First-principles data

When KOs2B2 (I4/mmm) is calculated with DFT (r2SCAN), the D_calc is 7.90 g/cm^3, the energy relative to the most stable decomposition products is 210 meV atom⁻¹, the E_coh is 5.89 eV atom⁻¹ and the density of states at the Fermi level is 0.47 per eV per atom.

When F6GaGd (R-3) is calculated with DFT (r2SCAN), the D_calc is 4.67 g/cm^3, the energy relative to the most stable decomposition products is 56 meV atom⁻¹ and the E_coh is 5.12 eV atom⁻¹.